First-principles data

Q: What does r2SCAN+D4 give for Si2OBr6 (space group R-3)?
A: The ΔHf is -1.22 eV per atom.

Task: estimate the r2SCAN+rVV10 result for Sr2SiAs2F2 (space group P-4m2).
Answer: ΔHf -2.22 eV per atom

Q: What does r2SCAN give for Ga (space group Fm-3m)?
A: The ΔHf is 0.14 eV per atom.

Task: estimate the r2SCAN+rVV10 result for CsLiTeO3 (space group R3m).
Answer: ΔHf -1.68 eV per atom

Task: estimate the r2SCAN result for LuMnFe2Be2 (space group Cmmm).
Answer: ΔHf -0.05 eV per atom

Q: What does vdW-DF3-opt2 give for LiMoN2H3 (space group P-6m2)?
A: The ΔHf is -0.49 eV per atom.

Task: estimate the r2SCAN+rVV10 result for NdPtAsO (space group P4/nmm).
Answer: ΔHf -1.97 eV per atom

Q: What does r2SCAN+rVV10 give for KGe2SiP3 (space group Pmc21)?
A: The ΔHf is -0.31 eV per atom.

Q: What does r2SCAN+rVV10 give for CsTaCl6 (space group R-3)?
A: The ΔHf is -1.92 eV per atom.
When CsTaCl6 (phase not stated) is measured, the formation enthalpy is -1410 kJ/mol, or -1.8267 eV/atom (single crystal, 298 K).

Q: What does r2SCAN+rVV10 give for WO2I2 (space group Imm2)?
A: The ΔHf is -1.35 eV per atom.

Task: estimate the PBE result for Ti4Mo2TcCu (space group P4/mmm).
Answer: ΔHf -0.20 eV per atom

Q: What does r2SCAN give for Zr2SnSb3 (space group P-4m2)?
A: The ΔHf is -0.57 eV per atom.